formula	symmetry	theory	electronic permittivity by r2SCAN	lab value
Sc<sub>2</sub>HfO<sub>5</sub>	P-1	r2SCAN meta-GGA	4.42	-
Ba<sub>2</sub>DyTaO<sub>6</sub>	I4/m	r2SCAN meta-GGA	4.28	-
CaMg2MoO6	R3	r2SCAN meta-GGA	4.40	-
Se<sub>3</sub>O<sub>4</sub>	P3<sub>1</sub>21	r2SCAN meta-GGA	4.19	-
ZnUO<sub>4</sub>	P2<sub>1</sub>/c	r2SCAN meta-GGA	4.97	-
CaMgTeSe	P2<sub>1</sub>/m	r2SCAN meta-GGA	6.11	-
LiCa<sub>3</sub>YMg<sub>3</sub>S<sub>8</sub>	R-3m	r2SCAN meta-GGA	4.92	-
Tl<sub>3</sub>HgCdTa<sub>3</sub>O<sub>14</sub>	C2/c	r2SCAN meta-GGA	6.13	-
Zn6O5F2	I-4m2	r2SCAN meta-GGA	3.81	-
Sr<sub>11</sub>Ge<sub>4</sub>N<sub>6</sub>	P4/nbm	r2SCAN meta-GGA	10.80	-
Ba3GaN3	P63/m	r2SCAN meta-GGA	6.81	-
ordered LiSrGa<sub>0.5</sub>Al<sub>0.5</sub>N<sub>2</sub>	P-1	r2SCAN meta-GGA	5.32	-
Cu<sub>2</sub>Hg<sub>2</sub>CdBe<sub>3</sub>Al<sub>2</sub>Te<sub>10</sub>	C2	r2SCAN meta-GGA	8.74	-
La<sub>2</sub>O<sub>2</sub>(CN<sub>2</sub>)	Cmce	r2SCAN meta-GGA	4.33	-
Li<sub>3</sub>Cu<sub>3</sub>MgTe<sub>4</sub>	R3m	r2SCAN meta-GGA	10.01	-
La<sub>2</sub>O<sub>2</sub>Te	I4/mmm	r2SCAN meta-GGA	6.21	-
Li<sub>4</sub>Cu<sub>2</sub>AlSn<sub>2</sub>BS<sub>10</sub>	P222<sub>1</sub>	r2SCAN meta-GGA	5.43	-
SiC	P-3m1	r2SCAN meta-GGA	6.83	SiC (3C, F-43m): electronic permittivity = 6.52 (300 K)
Zn<sub>4</sub>GeTe<sub>5</sub>	P3m1	r2SCAN meta-GGA	10.29	-
Hg<sub>3</sub>Zn<sub>3</sub>Se<sub>4</sub>S<sub>2</sub>	Fdd2	r2SCAN meta-GGA	8.23	-
Ag<sub>3</sub>SbSe<sub>2</sub>S<sub>2</sub>	C2	r2SCAN meta-GGA	9.84	-
Y<sub>2</sub>MgTe<sub>4</sub>	Fd-3m	r2SCAN meta-GGA	6.83	-
AlBa2S5Sb	Pnma, no. 62	r2SCAN meta-GGA	5.26	-
LaSiBO<sub>5</sub> stillwellite	P3<sub>1</sub>	r2SCAN meta-GGA	3.27	-